First-principles data

Task: estimate the r2SCAN result for Hf3C2N (P-3m1).
Answer: mean atomic volume 12.2 Å³ per atom

Q: What does r2SCAN give for Ca2CdP2 (Cmc21)?
A: The elastic shear modulus is 34 GPa and the E-modulus is 84 GPa.

Task: estimate the r2SCAN result for the (10-14) surface plane of CaHfSb2 (R-3m, #166).
Answer: electron work function 4.10 eV

Q: What does G0W0 from r2SCAN (with r2SCAN's spin-orbit coupling added) give for thallium arsenic selenide (R3m, #160)?
A: The computed lowest direct energy gap at the G0W0 level including spin–orbit interaction is 1.26 eV and the computed difference between the direct and fundamental band gaps (G0W0+SOC) is 0.00 eV.

Task: estimate the r2SCAN+rVV10 result for ZrNiAl (P-62m, #189).
Answer: compression modulus 151 GPa

Q: What does PBEsol give for Rh2Sn (Pnma, #62) (elements: metals)?
A: The lowest E_f (antisite pair) is 1.95 eV.

Task: estimate the HSE06 result for K3Ag3As2 (R-3m, #166).
Answer: computed E_g^dir 1.64 eV

Task: estimate the the study of adsorption in HSE06+D4 (starting from r2SCAN+rVV10's structures) result for the (001) surface of Ca4Bi2O (I4/mmm) (remark: at this coverage).
Answer: adsorption energy ΔE_H calculated with HSE06+D4 1.29 eV

Q: What does G0W0 from r2SCAN give for Li4Hf3S8 (R-3m, #166)?
A: The computed E_g^QP (G₀W₀) is 1.95 eV.

Q: What does r2SCAN+rVV10 give for the (110) surface of tetragonal SiS2 (I-42d)?
A: The ionisation energy is 7.00 eV.

Q: What does r2SCAN give for Tm2AlC (P63/mmc, #194)?
A: The elastic shear modulus is 44 GPa and the E-modulus is 110 GPa.

Q: What does the study of doping limits (r2SCAN, against HSE06's band edges) give for Ag2B2TeS3 (C2)?
A: The n-type doping limit below the conduction band minimum is 1.34 eV.

Task: estimate the r2SCAN result for Hg2GeSe4 (I-4, #82).
Answer: magnetic moment per atom 0.00 Bohr magnetons per atom

Q: What does r2SCAN+rVV10 give for CuAl2AsSe2 (I-4m2, #119)?
A: The compression modulus is 76 GPa.

Q: What does r2SCAN+rVV10 give for ScIr2Sn2 (Pmmn)?
A: The density ρ is 11.59 g/cc, the energy above the lowest-energy combination of other phases is 24 meV atom⁻¹, the energy of cohesion is 5.93 eV/atom and the electronic density of states at the Fermi level N(E_F) is 0.27 per eV per atom.

Task: estimate the r2SCAN result for zinc diselenide (P-421m, #113).
Answer: elastic shear modulus 15 GPa and E-modulus 35 GPa

Task: estimate the r2SCAN+rVV10 result for Cs2PbO2 (P-1, #2).
Answer: density ρ 6.07 g/cc, energy above the lowest-energy combination of other phases -15 meV atom⁻¹ and energy of cohesion 3.50 eV/atom

Q: What does r2SCAN give for Gd3InN (Pm-3m, #221)?
A: The computed E_g is 0.00 eV.

Q: What does r2SCAN give for the (101) surface of Eu2SiO4 (Pnma) (remark: on (101), next to Eu and O)?
A: The dissociation barrier of adsorbed H2 (r2SCAN) is 0.77 eV, the r2SCAN H2(g) dissociative chemisorption barrier is 0.642 eV, the r2SCAN dissociative adsorption energy of H2 (adjacent fragments) is 0.42 eV and the r2SCAN transition-state energy for H2 dissociation is 0.64 eV.

Task: estimate the r2SCAN result for the (112) surface plane of TaNb2Pd (Cmmm, #65).
Answer: electron work function 4.52 eV

Task: estimate the r2SCAN result for Ti3Co4Zn (R-3m, #166).
Answer: site magnetic moment (max.) 1.16 μB, saturation magnetization 0.23 T, absolute DOS spin polarization at E_F 96 % and energy by which FM order is favored over the best competing order 18 meV per magnetic atom

Q: What does r2SCAN give for Sc3Zr2N4 (C2/m)?
A: The compression modulus is 184 GPa.

Q: What does band alignment in G0W0 (on r2SCAN's bands) give for the (130) surface of PbSbO2Cl (Cmcm) (remark: about 0.9 eV more on a face of like energy)?
A: The G0W0 ionization potential is 6.59 eV and the depth of the G0W0 conduction band minimum below the vacuum level at the most stable surface is 3.27 eV.

Task: estimate the r2SCAN result for Co2CuGe2 (Pmma).
Answer: density ρ 8.62 g/cc, energy above the lowest-energy combination of other phases 25 meV atom⁻¹, energy of cohesion 4.28 eV/atom and electronic density of states at the Fermi level N(E_F) 0.41 per eV per atom